DFT results

[r²SCAN] m-HfO2, V_{O}-N_{O} associate, on the O site with 4 Hf neighbours at a mean 2.20 Å and the O site with 3 Hf neighbours at a mean 2.08 Å, net spin 0 μB at charge +1 and 1 μB at charge 0: mass-weighted structural difference ΔQ = (Σ m_i ΔR_i²)^½ between charge states +1 and 0 = 3.42 amu^½ Å, largest atomic displacement between the +1 and 0 charge states = 0.16 Å
[DD-r2SCAN] α-quartz SiO2 (P3221), C on Si's site next to interstitial H, net spin 1 μB at charge 0 and 0 μB at charge -1, in a metastable form at charge 0 (remark: one charge is never the lowest (negative U)): mass-weighted structural difference ΔQ = (Σ m_i ΔR_i²)^½ between charge states 0 and -1 = 2.48 amu^½ Å, largest atomic displacement between the 0 and -1 charge states = 0.58 Å
[HISS] ordered Hf0.5Zr0.5O2 (Pc, no. 7), V_{O}-Sc_{Hf} associate, on the O site with 2 Hf + 2 Zr neighbours at a mean 2.19 Å, net spin 1 μB at charge 0 and 0 μB at charge -1, in a metastable form at charge 0: mass-weighted structural difference ΔQ = (Σ m_i ΔR_i²)^½ between charge states 0 and -1 = 2.41 amu^½ Å, largest atomic displacement between the 0 and -1 charge states = 0.11 Å
[r²SCAN] sapphire (Al2O3), C_{Al}, net spin 1 μB at charge 0 and 0 μB at charge -1 (remark: it has rearranged away from the named sites): mass-weighted structural difference ΔQ = (Σ m_i ΔR_i²)^½ between charge states 0 and -1 = 2.53 amu^½ Å, largest atomic displacement between the 0 and -1 charge states = 0.33 Å
[HSE06] Ga vacancy near the HfO2/GaN(0001) interface, 3.5 Å into the GaN from interface 1, the Ga face, (0001), of GaN against HfO2, at a site bonded to 4 N (remark: one site in one model; the defect moves or rebonds away from this site; includes a wider rearrangement of the stack; this method missed its lab check; includes rebonding): mass-weighted atomic displacement on charge capture or emission, ΔQ (+2/-2) = 25.7 amu^½ Å
[HSE06] interstitial H near the amorphous SiO2/β-Ga2O3(-201) interface, 5.2 Å into the β-Ga2O3 from interface 2, bonded to 1 O at charge +1, bonded to 2 Ga at charge -1 (remark: one site in one model; its depth differs with its charge; this method missed its lab check; includes rebonding): mass-weighted atomic displacement on charge capture or emission, ΔQ (+1/-1) = 5.9 amu^½ Å
[HISS] diamond cubic Si (Fd-3m, no. 227), Ni_{i}-Sn_{Si} associate, net spin 1 μB at charge +1 and 0 μB at charge 0 (remark: the pair isn't bound at some charges): mass-weighted structural difference ΔQ = (Σ m_i ΔR_i²)^½ between charge states +1 and 0 = 1.19 amu^½ Å, largest atomic displacement between the +1 and 0 charge states = 0.09 Å
[DD-r2SCAN] wurtzite GaN (P63mc), As on N's site next to As on N's site, net spin 0 μB at charge +2 and 1 μB at charge +1: mass-weighted structural difference ΔQ = (Σ m_i ΔR_i²)^½ between charge states +2 and +1 = 3.91 amu^½ Å, largest atomic displacement between the +2 and +1 charge states = 0.26 Å